r2SCAN+rVV10 predicts that the reaction HfCl4 → HfCl3* + Cl* at a full inhibitor layer of 2,2,6,6-tetramethyl-3,5-heptanedione (enol) (bound by Hthd → C11H19O2* + ½ H2; 1.9 per nm²) on Ru (0001), bare (1.57 nm² periodic slab model) (remark: other bonds change too; the inhibitors move aside, over an unknown barrier) has a reacting Hf-Cl distance at the transition state of 3.33 Å, a reacting Hf-Ru distance at the transition state of 3.28 Å and a reacting Cl-Ru distance at the transition state of 3.41 Å. r2SCAN+rVV10//rev-vdW-DF2 predicts that SiHN(CH3)2(ads) on TiSi(210) (Si-term., b < c < a) (remark: the same calculation in rev-vdW-DF2 missed its lab check) has a formation energy (against CH4(g), NH3(g), SiH4(g) and H2(g)) of 0.59 eV. HSE06 on r2SCAN geometries gives an added In atom in a-Al3O3N (averaged over cells with only the lowest-energy site of each counted) (remark: not checked against measurements; a learned potential made the glass) a transition level above valence band (+3/+1) of 2.35 eV. GGA-PBEsol gives the band of the rock of NH2 bonded to Al (3 modes per cell) at the reacting site after the step N-H* + MoO2Cl2 → N-MoO2Cl* + HCl on AlN(10-10) slab with a single H adsorbed on every top-layer N and a single NH2 on every top-layer Al (slab model with a cell area of 0.9 nm²) (remark: not checked against measurements; the product may have lower forms; less sure, as it couples to atoms that were held) an infrared intensity (per cell, field normal to the surface) of 1.8 km/mol. LAK + Boltzmann transport with a constant mean free path predicts that In4LaNi (space group #63) (r2SCAN-relaxed structure, a < c < b) (remark: the same calculation in r2SCAN missed its lab check) has an apparent carrier density from the size of the mean Hall coefficient at 295 K of 2.37 ×10²² cm⁻³ and a Hall mobility at 295 K per nm of mean free path of 1.32 cm²/(V s). r2SCAN+rVV10//rev-vdW-DF2 predicts that *SiH2Br → *SiHBr + *H on t-MoSi2(112) (tetragonal phase, Si-terminated) (remark: not checked against measurements) has a reaction energy (each species adsorbed separately) of -0.45 eV. ωB97M-V/SMD//B3LYP-D4 with no outer waters predicts that the aqueous [TiF(OH)3(H2O)2] complex (distorted octahedral, S = 0) has a HOMO energy of -11.043 eV, a LUMO energy (may be a diffuse state) of 0.567 eV, a continuum solvation energy of -130.2 kJ/mol and a dipole moment of 9.76 D. HSE06 ΔSCF on r2SCAN+rVV10 geometries gives a surface Hf atom (bonded to 6 O; 0.8 Å below the adsorbate-free surface's top heavy atom) beside reacted HF (split into F (on Hf) and H (on O)) on pristine (001) facet of m-HfO2 (at a coverage of 0.95/nm²) (remark: its lab check passed, but had no case like this; the surface is metastable, as it has a lower form; other products may be lower; less sure for a transition metal in a compound) a core-level Hf 4f7/2 binding-energy shift (relative to the substrate's own line) of 0.09 eV. HSE06 + one-dimensional multiphonon theory gives the platinum-hydrogen pair (Pt_{Si}–H_{i}) in diamond cubic Si (space group #227) (total magnetic moment 1 μB for q = 0 and 0 μB for q = -1) (remark: the spin is unsure; the carrier changes its orbital on the way; from an extrapolated curve; other routes probably dominate; such values missed their lab check badly, and real capture can be far faster) a direct multiphonon capture cross-section at 300 K (hole capture at charge -1) of 4.5e-23 cm², a direct multiphonon capture cross-section at 450 K (hole capture at charge -1) of 7e-21 cm², a direct multiphonon capture coefficient at 300 K (hole capture at charge -1) of 7e-16 cm³/s and an activation energy of the capture cross-section near 300 K (hole capture at charge -1) of 0.33 eV. rev-vdW-DF2 predicts that an ordered monolayer of the silanetriol C12H12O3Si (O-H* + R-Si(OH)3 → O-Si(OH)2R* + H2O, R = biphenyl-4-yl) on (0001)-oriented alpha-quartz SiO2 substrate with 9.7 geminal surface hydroxyls per nm² (4.87 molecules per square nanometre, with 2 in the computational cell) (remark: not checked against measurements; the silanes aren't cross-linked; includes a rearrangement of the surface) has a reaction energy per molecule (from the uncoated surface and the gas, negative if favourable) of -0.83 eV and a reaction energy per area (from the uncoated surface and the gas, negative if favourable) of -4.1 eV/nm². B2GP-PLYP-D3(BJ)//ωB97X-D3(BJ) gives the gas-phase dissociative electron attachment e⁻ + AlMe(NiPr2) → AlMe + NiPr2⁻ (remark: not checked against measurements) a thermochemical threshold energy at 0 K of 1.63 eV. PBE0-D3(BJ)//ωB97X-D3(BJ) gives the gas-phase dissociative ionization e⁻ + SbH2Br → SbHBr⁺ + H + 2 e⁻ (remark: not checked against measurements) a thermochemical threshold energy at 0 K of 10.94 eV. RPBE on r2SCAN+rVV10 geometries gives one Cs atom on suspended single-layer 1H-WS2 containing one W vacancy (remark: not checked against measurements) a barrier to pass through the sheet from where it lands of 6.58 eV. r2SCAN + T-matrix and Boltzmann transport predicts that substitutional oxygen on the arsenic site (O_{As}) in zinc-blende AsGa (space group #216) (neutral, off-center O, 1 unpaired electron, defect concentration 1×10²⁰ cm⁻³) (remark: this method missed its lab check; leaves out scattering by the defect's spin or reorientation) has a lattice thermal conductivity at 200 K of 27.7 W/(m K), a lattice thermal conductivity at 400 K of 16.6 W/(m K) and a lattice thermal conductivity at 600 K of 12.0 W/(m K). r2SCAN-D4//ωB97X-D3(BJ) predicts that dissociative electron attachment to gas-phase Ti(NCO)4 forming NCO⁻ and Ti(NCO)3 (remark: not checked against measurements) has a thermochemical threshold energy at 0 K of 1.01 eV. rev-vdW-DF2 gives Ga in place of one Mo atom 2.1 Å below the Mo(110) surface a height of Ga above the clean surface's top atoms of -2.14 Å, a displacement of Ga from the lattice site of 0.02 Å, a distance from Ga to the nearest Mo of 2.73 Å, a Bader charge of Ga of -0.12 e and a largest displacement of a host atom of 0.09 Å. ωB97M-V//ωB97X-D3(BJ) gives the gas-phase dissociation TaCl3(OMe) → TaCl2(OMe) + Cl (remark: not checked against measurements; spin-contaminated) a bond dissociation energy at 0 K of 4.21 eV. ωB97M-V//ωB97X-D3(BJ) predicts that the gas-phase dissociative electron attachment e⁻ + InMe(hfac) → InMe⁻ + hfac (hfac: hexafluoroacetylacetonato) (remark: not checked against measurements) has a thermochemical threshold energy at 0 K of 2.60 eV. PBE0-D3(BJ)/SMD//B3LYP-D4 predicts that the oxidation of the Ge–H bond in the Ge cluster model GeH2(GeH3)-H by H2O2 in aqueous solution (concerted oxidation with 3 additional explicit waters, etchant concentration 1 mol L⁻¹) (remark: this method missed its lab check; the change with temperature is unreliable; B3LYP-D4 and ωB97M-V disagree, so the saddle may be misplaced; ωB97M-V's barriers for Ge and SiGe are far above those from measured etch rates) has a log10 of the Eyring rate per bond in s⁻¹ (80 °C, 1 mol/L of etchant) of -7.9. rev-vdW-DF2//r2SCAN+rVV10 predicts that the reaction CH3* + H* → CH4(g) (recombinative desorption) at two bonded surface atoms (Al-CH3 and N-H) on otherwise clean GaN(10-10) surface (1.32 nm² simulation cell) (remark: not checked against measurements) has a reaction energy (to the separated products) of 1.43 eV. rev-vdW-DF2 on r2SCAN+rVV10 geometries predicts that the reaction Zn-O + HF → Zn-F + H-O of one molecule with one Zn-O bond in a-InGaZnO4 (for one 1.99 Å bond taken as typical, with O (coordinated to 3 Zn and 1 In, at 107°, 108° and 126° to the bond) displaced from the attacked Zn (4-fold coordinated by O)) (remark: the same calculation in r2SCAN+rVV10 missed its lab check on reaction energies; a learned potential made the glass; other bonds change too; the search is unsure in glasses with a metal; the molecule falls apart with no barrier) has a reaction energy (from the free gas and the empty glass, negative if favourable) of 0.46 eV. r²SCAN gives wurtzite-structure AlN with 41.7% of its cation sites occupied by Sc (cell and ions relaxed to zero stress, one Al28Sc20N48 SQS cell, single ferroelectric domain) a piezoelectric constant e31 of -0.74 C/m², a piezoelectric constant e15 of -0.20 C/m² and a piezoelectric constant e31,f of a clamped film of -2.81 C/m². RPBE predicts that O segregated to the coincidence interface between Mo(110) and Si-terminated 3C-SiC(111) (area per solute 0.84 nm², supercell with 6:5 surface cells, rotation angle 19.5°, in-plane strains in SiC of 2.3% and 0.2%) (remark: not checked against measurements; an idealized interface, with no sites tried inside the SiC) has a segregation energy from an interstitial site in bulk Mo (negative if bound) (most stable site) of -2.17 eV. a collision-limit estimate on ωB97M-V//PBE0-D3(BJ) with Lindemann falloff gives the gas-phase reaction Al(N(CH3)2)2F → Al(N(CH3)2)2 + F (remark: not checked against measurements) a log10 of an upper bound on the rate constant in s⁻¹ (300 °C, in 100 Pa of N2) of -44.0. optB88-vdW//rev-vdW-DF2 predicts that CHCC adsorbed on W(110) (remark: the same calculation in rev-vdW-DF2 missed its lab check) has a formation energy (against CH4(g) and H2(g)) of 2.59 eV. B2GP-PLYP-D3(BJ)//ωB97X-D3(BJ) predicts that the gas-phase dissociation AlMe3(OMe2) → AlMe2(OMe2) + CH3 (remark: not checked against measurements) has a bond dissociation energy at 0 K of 3.62 eV. HSE06 (partly with r2SCAN force constants) + T-matrix and Boltzmann transport gives Cl on C's site in C (space group Fd-3m) (charge +2, 1 unpaired electron, no free-carrier scattering, 1e20 defects/cm³, 300 K, relaxation-time approximation) (remark: the same calculation in r2SCAN missed its lab check on dopants that give free carriers; leaves out scattering by the defect's spin or reorientation; from a small supercell, whose images affect the defect strongly; the force constants are rough) a phonon frequency (below which 50% of the heat is carried) of 4.7 THz and a phonon mean free path (below which 50% of the heat is carried) of 2100 nm. rev-vdW-DF2 predicts that the reaction CH2C* → CH2* + C* on Ni/Si-terminated NiSi(010) (axes b < a < c) (remark: this method missed its lab check) has an activation barrier from the adsorbed reactant of 1.87 eV. HSE predicts that wurtzite Al0.67Sc0.33N with Mg on 2.08% of the cation sites and Ti on 2.08% of the cation sites (stress-free, one quasi-random Al30Sc16TiMgN48 cell) has a longitudinal sound speed along c at open circuit of 8.68 km/s. HSE06 + one-dimensional multiphonon theory predicts that substitutional potassium on the gallium site (K_{Ga}) in wurtzite GaN (space group #186) (total magnetic moment 1 μB for q = -1 and 0 μB for q = -2) (remark: from an extrapolated curve; other routes probably dominate; such values missed their lab check badly, and real capture can be far faster) has a direct multiphonon capture cross-section at 300 K (hole capture at charge -2) of 2.1e-18 cm², a direct multiphonon capture cross-section at 150 K (hole capture at charge -2) of 1.2e-18 cm², a direct multiphonon capture cross-section at 450 K (hole capture at charge -2) of 5.7e-18 cm², a direct multiphonon capture coefficient at 300 K (hole capture at charge -2) of 2.1e-11 cm³/s and an activation energy of the capture cross-section near 300 K (hole capture at charge -2) of 0.05 eV. r2SCAN on HSE06 geometries gives the silicon-hydrogen pair (Si_{Al}–H_{i}) in corundum (Al2O3) (charge +1, spin 1/2, about C1 symmetry, nucleus: O with 4 Al at 1.87 to 1.97 Å and 1 H at 2.01 Å, 2.01 Å from the atom with the most spin) (remark: this charge is never the stable one; in a test radical the isotropic part was over 25% off the all-electron value) an isotropic ¹⁷O hyperfine coupling a of -45.1 MHz and an axial ¹⁷O hyperfine coupling b (A∥ = a + 2b) of -10.4 MHz. BEEF-vdW on rescaled rev-vdW-DF2 geometries gives a single P-for-Ta substitution 4.2 Å under the terminating Si plane of TaSi2(10-12) (P moves off-site on relaxation) (remark: the same calculation in rev-vdW-DF2 missed its lab check on pure metals; metastable, as a structure with a displaced host atom lies lower) a substitution energy (P taken from gaseous PH3 minus 3/2 H2, Ta returned to solid Ta) of 3.81 eV.